formula & symmetry & case & method & remark & result \\
\hline
ZnSiN$_2$ (zinc silicon nitride) & R-3m & - & DD-RSH-CAM & - & calculated E$_g$ (direct) 5.014 eV \\
Y$_2$CoPtB & P4/mmm & +3% (110) biaxial strain & HSE & without LO-TO splitting & highest phonon wavenumber at q = 0 (without LO–TO splitting) 586 cm^-1 \\
BaCO3 & R3m & -0.5% biaxial strain in the (0001) plane & MACE-MPA-0+D3(BJ) (machine-learned potential) & - & strain energy per atom 0.262 meV atom⁻¹; avg. in-plane stress (+ = tension) -0.543 GPa \\
IrSbP & P21/c & - & r²SCAN & - & lattice parameter a 6.246 Å; b 6.191 Å; unit-cell parameter c 6.264 Å; volumetric mass density 10.23 g cm⁻³; mean nearest-neighbor separation 2.421 Å; cell angle beta (conventional cell) 112.4 deg \\